| Formula | Symmetry | Case | Theory | Remark | Highest-frequency Γ mode without LO–TO splitting [cm^-1] |
|---|---|---|---|---|---|
| Ba4Zr3O10 | I4/mmm | - | rigid-ion Morse (force field) | without LO-TO splitting | 827 |
| Ag2CoAu9 | C2/m | - | MACE-MPA-0 (machine-learned potential) | without LO-TO splitting | 143 |
| Ag2CdSiS2Se2 | C2 | - | DFT (PBEsol) | without LO-TO splitting | 486 |
| Sn2ZrS6 | - | two-dimensional (2D) nanosheet | DFT (r2SCAN) | without LO-TO splitting | 354 |
| NbPd | P4/nmm | - | PET-MAD-S 1.6 (machine-learned potential) | without LO-TO splitting | 229 |
| Be2Sn2P3As | C2 | - | DFT (PBEsol) | without LO-TO splitting | 587 |
| LaPdO4 | P-1 | - | PET-OMat-S (machine-learned potential) | without LO-TO splitting | 857 |
| Ba2Ag2ZnO2Se2 | I4/mmm | - | r²SCAN+D3(BJ) | without LO-TO splitting | 387 |
| C16H10ZnN4O2 | P-1 | - | rVV10 | without LO-TO splitting | 3123 |
| TiZrCoSi2 | C2/m | - | PET-OMat-S (machine-learned potential) | without LO-TO splitting | 443 |
| Hf3Pd2Ni2P4 | Pm | - | MACE-MPA-0 (machine-learned potential) | without LO-TO splitting | 323 |
| Co7Ge | Pmm2 | - | MACE-MPA-0 (machine-learned potential) | without LO-TO splitting | 250 |
| HgSnSTe | P2/m | - | PET-OMAD-S (machine-learned potential) | without LO-TO splitting | 177 |
| Lu9Al3SO2 | P-3m1 | - | SevenNet-l3i5 (machine-learned potential) | without LO-TO splitting | 350 |
| PdTa2Ge2 | C2/m | - | MACE-MPA-0 (machine-learned potential) | without LO-TO splitting | 252 |
| ScInGaAlSe6 | R3 | - | DFT (r2SCAN) | without LO-TO splitting | 325 |
| Ta2NbW2V4 | C2/m | - | PET-OMAD-S (machine-learned potential) | without LO-TO splitting | 256 |
| Au8Ba2Bi3Sb | Pm | - | PET-MAD-S 1.6 (machine-learned potential) | doubtful: it relaxed to a cell whose proportions differ from the given one's by over 8%; without LO-TO splitting | 141 |
| Ti6NO | R-3 | - | DFT (PBEsol) | without LO-TO splitting | 620 |
| FeCoNi2 | I4/mmm | - | PET-OMat-S (machine-learned potential) | without LO-TO splitting | 275 |
| Hf2VCr2N5 | R3m | - | SevenNet-l3i5 (machine-learned potential) | without LO-TO splitting | 681 |
| In5Ga3Se7S | P3m1 | - | PET-MAD-S 1.6+D3(BJ) (machine-learned potential) | without LO-TO splitting | 303 |
| HfZrO2Se2 | Pmm2 | - | DFT (PBEsol) | without LO-TO splitting | 474 |
| UGa2 | P6/mmm | - | BEEF-vdW | doubtful: the cell's symmetry or starting geometry may have kept it from a lower structure; without LO-TO splitting | 172 |